{"formula": "TiHf5N6 (10-1)", "sg": "C2/m", "case": "TiHf5N6 termination above TiHf5N6", "xc": "DFT (r2SCAN)", "surface energy [J/m^2]": 1.62}